First-principles data

Compound & Space group & Case & Theory & Remark & Result \\
\hline
amorphous 3:1:1 indium-gallium-zinc oxide & - & Ga atom (bonded to 5 O at 1.82 to 2.14 Å), defect-free, melt-quenched sample 7 & HSE06 on r²SCAN geometries & such values missed their lab check; a learned potential made the glass & ⁷¹Ga C_Q -29.9 MHz \\
ethanethiol inhibitor adsorbed on uncovered Re(0001) & - & molecular adsorbate, areal density 0.95 nm⁻² & rev-vdW-DF2 & the same calculation in r2SCAN+rVV10 missed its lab check; at best metastable, as a reacted form is lower in r2SCAN+rVV10 & adsorbate binding energy E$_{b}$ (more negative = stronger binding) -1.64 eV \\
h-BN & P6$_{3}$/mmc, #194 & (v$_{\mathrm{B}}$–N$_{\mathrm{B}}$) defect complex, at the measured lattice, charge +1, spin 1, about C2v symmetry, nucleus: N with 1 N at 1.39 Å and 2 B at 1.47 to 1.48 Å, 1.39 Å from the atom with the most spin, mean of 2 alike & HSE06 hybrid DFT & - & nitrogen-14 hyperfine interaction tensor eigenvalue closest to zero -2.84 MHz; ¹⁴N A-tensor eigenvalue of intermediate magnitude -3.30 MHz; ¹⁴N HFC tensor principal value of greatest magnitude 4.92 MHz; core spin-polarisation contribution to the ¹⁴N Fermi contact term -2.28 MHz \\
Ge dangling bond back-bonded to two Ge and one O near the SiO$_{2}$/Ge(001) interface & - & 0.6 Å into the Ge from interface 1, total charge 0, reaction: Ge• + HCl → Ge-Cl + H & r2SCAN meta-GGA & one path at one site in one model; the released atom ends up bonded, not free; an end point may not be fully relaxed; may include a change elsewhere in the stack; the path dips below its start; not checked against measurements & total-energy change from initial to final state 0.59 eV \\